crystal & method & remark & result & expt. \\
\hline
film of NbH$_{2}$ on AlGaN$_{2}$ (0001) & r2SCAN with HSE06 band edges & this method failed its lab check & electron barrier 2.13 eV; hole barrier 2.05 eV & - \\
1L ZrSe$_{2}$ in contact with PtTe$_{2}$ & r2SCAN+rVV10 with HSE06 band edges & this method failed a lab check: a barrier's change between two contacts, against spectra & electron barrier 0.226 eV; hole barrier 0.817 eV & - \\
Rb$_{2}$Se$_{3}$ (010) contacted by LiTl (100) & r2SCAN+rVV10 with HSE06 band edges & this method failed a lab check: a barrier's change between two metals on one substrate & electron barrier 0.17 eV; hole barrier 1.38 eV & - \\
Sc3RuC4 on Si(001) & r2SCAN with HSE06 band edges & this method failed its lab check & electron barrier 0.17 eV; hole barrier 0.95 eV & - \\
TiAl (101)/bixbyite-type In$_{2}$O$_{3}$ (110) & r2SCAN+rVV10 with HSE06 band edges & the interface didn't stay intact & electron barrier -0.55 eV & - \\
film of PtGa$_{2}$ on InAs (110) & r2SCAN with HSE06 band edges & this method failed a lab check: a barrier's change between two contacts on one III–V crystal; this method failed a lab check: a barrier's change between two nitrides or other such compounds on Si or Ge & electron barrier -0.34 eV; hole barrier 0.59 eV & - \\
WS$_{2}$ (0001) contacted by ScGe (010) & r2SCAN+rVV10 with HSE06 band edges & this method failed a lab check: a barrier's change between two metals on one substrate & electron barrier 0.42 eV; hole barrier 1.08 eV & - \\
PdS (001) contacted by Au (100) & r2SCAN+rVV10 with HSE06 band edges & this method failed a lab check: a barrier's change between two metals on one substrate & electron barrier -0.06 eV; hole barrier 0.94 eV & - \\
Fm-3m Ni(111) on P63/mmc Li3As(0001) & r2SCAN+rVV10 with HSE06 band edges & this method failed a lab check: a barrier's change between two metals on one substrate & electron barrier -0.33 eV; hole barrier 1.42 eV & - \\
WGe2 on InGaAs2(001) & r2SCAN with HSE06 band edges & this method failed a lab check: a barrier's change between two contacts on one III–V crystal; this method failed a lab check: a barrier's change between two nitrides or other such compounds on Si or Ge & electron barrier 0.03 eV; hole barrier 0.49 eV & - \\
I4/mmm WSi2(110) on P63/mmc K3Sb(0001) & r2SCAN+rVV10 with HSE06 band edges & this method failed a lab check: a barrier's change between two metals on one substrate & electron barrier -0.06 eV; hole barrier 0.93 eV & - \\
Bi (0001)/LiYF$_{4}$ (112) & r2SCAN+rVV10 with HSE06 band edges & - & electron barrier 4.14 eV & - \\
hexagonal GaN (10-10) contacted by Pt (100) & r2SCAN+rVV10 with HSE06 band edges & this method failed a lab check: a barrier's change between two metals on one substrate & electron barrier 1.82 eV; hole barrier 1.38 eV & Pt on GaN: Schottky barrier for electrons = 1 eV (film, n-type, unintentionally doped, approximate value, capacitance-voltage), Schottky barrier for holes = 1.4 eV (p-type, chemically cleaned, air-exposed, SXPS) \\
V on InAs(001) & r2SCAN with HSE06 band edges & this method failed a lab check: a barrier's change between two contacts on one III–V crystal; this method failed a lab check: a barrier's change between two nitrides or other such compounds on Si or Ge & electron barrier -0.38 eV; hole barrier 0.63 eV & - \\
film of Tb on AlGaSb$_{2}$ (001) & r2SCAN with HSE06 band edges & this method failed a lab check: a barrier's change between two contacts on one III–V crystal; this method failed a lab check: a barrier's change between two nitrides or other such compounds on Si or Ge; 4f levels left out & electron barrier -0.11 eV; hole barrier 0.95 eV & - \\
film of Mg$_{2}$Er on 6H-SiC (000-1) & r2SCAN with HSE06 band edges & this method failed its lab check; 4f levels left out & electron barrier 1.30 eV; hole barrier 1.61 eV & - \\